Computed values

Compound, Symmetry, Method, Result
RbAu2Tl2, #12, DFT (r2SCAN), n(Tl 6p) per atom summed over filled states 1.8; Tl 6p-band center vs. E_F (occupied states) -2.70 eV
LaAl6, P4/nbm, DFT (r2SCAN), spectral extent of optical hyperbolicity 0.00 eV; mean imaginary dielectric constant ε₂ due to interband transitions at wavelengths of 800 to 2500 nm 55
CaLaCu4, #71, DFT (r2SCAN), C44 19.8 GPa; C55 18.7 GPa; C66 14.2 GPa
WPd5Cu4, #123, DFT (r2SCAN), NN Pd–Cu separation 2.59 angstrom; NN W–Pd separation 2.74 angstrom
C11H10N4, #2, r²SCAN+rVV10 shifted to the HSE06 gap, photon energy hν at the 1 per micron onset of direct absorption 3.83 eV; calculated E_onset − E_g 0.08 eV; photon energy hν at the 10 per micron onset of direct absorption 4.00 eV; direct contribution to the absorption coefficient at 589 nm 0.00 per μm; limiting efficiency of a 0.5-micrometre-thick solar cell based on the direct absorption spectrum 0.2 %
CeSe2S, P21/m, r²SCAN+rVV10 shifted to the HSE06 gap, principal refractive index at 589 nm (axis close to the bc-plane normal) 3.21; principal refractive index at 589 nm (axis inclined 4° to c) 3.44; refractive index for 589 nm light polarised parallel to the b-axis 3.79
La2Pd2Sn, #127, DFT (r2SCAN), "CIE 1976 lightness 71; CIELAB a* 5; b* value -1; CIE 1976 a,b chroma 5"
Ba2MgPuO6, #225, hybrid DFT (HSE06), calculated min. direct gap 2.72 eV
CsCeSeF2, Cmcm, r²SCAN+rVV10, plasma energy 0.53 eV; root mean square (RMS) electron velocity on the Fermi surface 1.29 ×10⁵ m/s; bulk resistivity × electron mean free path 410 ×10⁻¹⁶ Ω m²; minimum plasma frequency 0.01 eV; maximum plasma energy ħω_p 0.67 eV; ρ_0λ along the best axis 265 ×10⁻¹⁶ Ω m²
scheelite-type strontium chromate(VI), -, DFT (r2SCAN), C11 124 GPa; C12 58.9 GPa; C13 54.0 GPa; C33 116 GPa; C44 37.1 GPa; C66 34.1 GPa
Sr5In2, #72, DFT (r2SCAN), "CIE 1976 lightness 80; CIELAB a* -1; b* value 2; CIE 1976 a,b chroma 2"
Sc8CAs3Se3, #166, DFT (r2SCAN), mean atomic volume 20.9 Å³ per atom
K2MgPd2O6, C2/m, r²SCAN shifted to the HSE06 gap, photon energy hν at the 1 per micron onset of direct absorption 3.45 eV; calculated E_onset − E_g 0.21 eV; photon energy hν at the 10 per micron onset of direct absorption 3.57 eV; direct contribution to the absorption coefficient at 589 nm 0.00 per μm; limiting efficiency of a 0.5-micrometre-thick solar cell based on the direct absorption spectrum 1.4 %
C4H2O4N2, #14, r²SCAN+rVV10, mean Bader effective charge Q_B of C 1.58 e; mean Bader effective charge Q_B of H 0.53 e; mean Bader effective charge Q_B of O -1.18 e; mean Bader effective charge Q_B of N -1.33 e
Ba4AcIr3O12, C2/m, DFT (r2SCAN), n(Ba 5p) per atom summed over filled states 5.9; centre of gravity of the occupied Ba 5p states with respect to the top of the valence band -12.41 eV; n(Ac 6d) per atom summed over filled states 1.2; centre of gravity of the occupied Ac 6d states with respect to the top of the valence band -3.51 eV; n(Ac 5f) per atom summed over filled states 0.6; centre of gravity of the occupied Ac 5f states with respect to the top of the valence band -2.88 eV
Tb2FeSi2, C2/m, DFT (r2SCAN), C44 73.2 GPa; C55 53.4 GPa; C66 78.1 GPa; C15 -12.7 GPa; C25 -0.6 GPa; C35 -2.0 GPa
LiSrCuO2, #13, DFT (r2SCAN), NN Cu–O separation 1.81 angstrom; NN Li–O separation 2.06 angstrom; NN Sr–O separation 2.50 angstrom
NaCaPaS4, #74, r²SCAN+rVV10 shifted to the HSE06 gap, photon energy hν at the 1 per micron onset of direct absorption 3.10 eV; calculated E_onset − E_g 0.23 eV; photon energy hν at the 10 per micron onset of direct absorption 3.41 eV; direct contribution to the absorption coefficient at 589 nm 0.00 per μm; limiting efficiency of a 0.5-micrometre-thick solar cell based on the direct absorption spectrum 3.4 %
SrPdCu4, #216, DFT (r2SCAN), reflectivity at 450 nm 52 %; reflectivity at 550 nm 55 %; reflectivity at 633 nm 64 %; reflectivity at 650 nm 65 %
C10H14Cl4CoN4, #15, r²SCAN+rVV10, ΔE to next VB (same spin) 0.00 eV; energy separation between the spin-up and spin-down valence-band maxima 0.71 eV
NaBaTiNbO6, #216, r²SCAN + SOC, "bandgap (r2SCAN, SOC included) 2.05 eV"
Sc3CoCu, #69, DFT (r2SCAN), Cu NQCC (absolute value) 6.26 MHz; highest nuclear quadrupole resonance frequency of copper 3.51 MHz
Ag2Sc2US6, C2/m, DFT (r2SCAN), mean atomic volume 23.0 Å³ per atom
Ca2IrPd3Ga4, #115, DFT (r2SCAN), heat of formation -0.74 eV atom⁻¹